DFT results

[DFT (r2SCAN)] SrCaF4 (space group I41/amd): shear modulus μ = 38 GPa, elastic modulus = 99 GPa